DFT results

GGA-PBEsol run on Hf3C2 (P63/mmc) finished: density of states within about 0.2 eV of the Fermi level = 0.244 states/eV per atom
DFT-LDA run on NbSnS2Se2 (P2/m), -1.6% biaxial strain in the (100) plane finished: volume = 21.8 Å³/atom
GGA-PBE run on Co2NiAg (F-43m), at 10 GPa finished: volume = 12.1 Å³/atom
optB88-vdW run on MoS (P63/mmc) finished: density of states within about 0.2 eV of the Fermi level = 1.014 states/eV per atom, mean Fermi velocity = 4.105 10⁵ m/s